Calculated properties

MACE-MPA-0 (machine-learned potential) predicts that the Ag4LaBa3(110) surface (P4/mmm) (8.3 Å thick film) has an E_surf of 0.42 J/m^2.
rigid-ion Morse (force field) gives the (110) face of GeO2 (germanium(IV) oxide) (C2/m) (11.3 Å thick film) an E_surf of 2.25 J/m^2.
r²SCAN predicts that the (100) surface of Pb4SnS5 (I4/m) (18.6 Å film) (remark: doubtful: the cells may differ in a second way, such as a distortion that only some of them made, so their differences needn't come from the stated change) has an E_surf of 0.25 J/m^2.
r²SCAN predicts that the Ga2InRhSc4(10-10) surface (R-3m) (5.5 Å thick film) has an E_surf of 1.33 J/m^2.